Calculated properties

DFT-LDA run on wurtzite GaN with Zn on 8.33% of the cation sites and Zr on 8.33% of the cation sites, (0001) film at +2% biaxial strain, one quasi-random Ga40Zn4Zr4N48 cell (remark: not checked against measurements) finished: kt² = 6.1 %
r²SCAN run on wurtzite GaN with Ca on 16.7% of the cation sites and Zr on 16.7% of the cation sites, (0001) film at +2% biaxial strain, one quasi-random Ga32Ca8Zr8N48 cell (remark: not checked against measurements) finished: kt² = 11.4 %